{"compound": "monoclinic FeIr₂ (100) surface", "space_group": "C2/m", "system": "film 14.0 angstroms in thickness", "method": "r2SCAN meta-GGA", "remark": "not the ground state", "net magnetic moment μ [μB/atom]": 1.18}